DFT results

HgZnTe2 (space group P-4m2)
functional: Stillinger-Weber (force field)
remark: without LO-TO splitting
highest optical phonon frequency at Γ: 260 cm^-1